DFT results

Within DFT-HSE06, an adatom of Al on free-standing monolayer 2H-MoS2 (remark: depends on the cell's size; not checked against measurements) is found to have a binding energy of the free neutral atom to the sheet (positive if bound) of 1.33 eV.